Mg₃Al₃N₅ (magnesium aluminum nitride) (R3m) by HSE06 hybrid DFT -> theoretical E_gap 3.4 eV
ScInO (scandium indium oxide) (R-3m), (10-14) face by r2SCAN meta-GGA -> surface energy per unit area 0.7 J/m²
AuBeCuSiTe₄ (I-4) by HSE06+D3 -> cell volume per atom 25 A^3/atom
CaSnW2O8 (C2), (110) surface by r2SCAN+U -> surface energy per unit area 0.4 J/m²
LiK₂SbSe₂S₂ (Fmm2) by r2SCAN+rVV10 -> density ρ 3.43 g cm⁻³, E_coh 3.24 eV per atom
chalcopyrite InAgS₂, temperature: 300 by r2SCAN+rVV10 -> κL along the highest-κ direction at room temperature (r2SCAN, BTE) 0.71 W m⁻¹ K⁻¹, Tr(κL)/3 of the isotopically pure material at room temperature (BTE, r2SCAN functional) 0.70 W m⁻¹ K⁻¹, Γ_4ph/Γ_total of heat-carrying phonons at room temperature (r2SCAN, BTE) 40.3 %, phonon mean free path at which the normalized cumulative κL reaches 0.5 (BTE with r2SCAN, T = 300 K) 5.3 nm, lattice thermal conductivity along the a axis at room temperature from the Boltzmann transport equation with r2SCAN 0.70 W m⁻¹ K⁻¹, lattice thermal conductivity along the b axis at room temperature (BTE, r2SCAN) 0.70 W m⁻¹ K⁻¹
Be₅Se₄S (I-4m2), temperature: 300 by Boltzmann equation in r2SCAN+rVV10 -> mean phonon thermal conductivity κph at room temperature calculated using r2SCAN with van der Waals corrections 63.7 W m⁻¹ K⁻¹, minimum principal component of κph(300 K) from the BTE at the r²SCAN level 39.62 W m⁻¹ K⁻¹, ratio of κL in the most conductive direction to that in the least conductive at room temperature (Boltzmann transport, r²SCAN) 1.91, ⟨Γ/ω⟩ (phonon BTE, r2SCAN, 300 K) 0.23 %, coherence fraction κC/(κP + κC) at room temperature from r2SCAN BTE calculations 0.26 %
TlCu3S2 (C2/m) by r2SCAN meta-GGA -> density ρ 7.07 g cm⁻³, E_compound − E_competing phases 9 meV per atom, E_coh 3.57 eV per atom
SbO₂ (Pna2₁) by a switching path (energies and Berry phases in r2SCAN) -> ideal polarisation reversal field 10.4 MV/cm
Li₄B₃C₅ (Pmm2) by r2SCAN meta-GGA -> theoretical E_gap 0.0 eV
Na2HfO3 (C2/m) by r2SCAN meta-GGA -> cell volume per atom 12 A^3/atom
Ga₄ZnHg₃Cs₄Te₁₂ (C2/c) by HSE06 hybrid DFT -> theoretical E_gap 1.7 eV
GaHfNbO6 (P21/c) by HSE06 hybrid DFT -> magnetization M 0.0 μB/atom
Bi₂FeCrO₆ (bismuth iron chromium oxide) (P2₁) by r2SCAN+U -> ΔHf -1.7 eV per atom
Zr-Nb compound ZrNb₃ (Fm-3m), (100) face by r2SCAN meta-GGA -> surface energy per unit area 2.0 J/m²
GaAl₄N₅ (gallium aluminum nitride) (R3m) by r2SCAN meta-GGA -> cell volume per atom 11 A^3/atom